{"formula": "SiH2CH3 at Si-terminated WSi2(112) (tetragonal polymorph) precovered by 4.0 N(CH3)2 per nm²", "case": "supercell area of 1.24 nm²", "xc": "rev-vdW-DF2", "shortest bond from adsorbate Si to surface Si [Å]": 2.39, "C-H bond length within the adsorbate [Å]": 1.10, "C-Si bond length within the adsorbate [Å]": 1.89, "Si-H bond length within the adsorbate [Å]": 1.50}
{"formula": "SiF3/Si-terminated Mo3Si(110) with an F precoverage of 14.8 nm⁻²", "case": "supercell area of 1.35 nm²", "xc": "rev-vdW-DF2", "remark": "the surface itself rearranges; the layer rearranges into a higher form than its reference, and a lower one may exist; the layer has a lower arrangement that the search missed; may include a further rebuilding of the surface", "shortest bond from adsorbate Si to surface Si [Å]": 2.39, "longest F-Si bond length within the adsorbate [Å]": 1.59}
{"formula": "SiH2I at Si-terminated MoSi2(112) (tetragonal polymorph) precovered by 4.0 N(CH3)2 per nm²", "case": "supercell area of 1.24 nm²", "xc": "rev-vdW-DF2", "shortest bond from adsorbate Si to surface Si [Å]": 2.38, "longest Si-H bond length within the adsorbate [Å]": 1.50, "Si-I bond length within the adsorbate [Å]": 2.53}
{"formula": "SiH2CH3 adsorbate on a C54-type TiSi2(111) slab with Si termination and 1.7 preadsorbed C6H6 per nm²", "case": "supercell area of 1.82 nm²", "xc": "rev-vdW-DF2", "shortest bond from adsorbate Si to surface Si [Å]": 2.30, "shortest bond from adsorbate Si to surface Ti [Å]": 2.85, "shortest bond from adsorbate H to surface Ti [Å]": 1.96, "C-H bond length within the adsorbate [Å]": 1.10, "C-Si bond length within the adsorbate [Å]": 1.88, "longest Si-H bond length within the adsorbate [Å]": 1.57}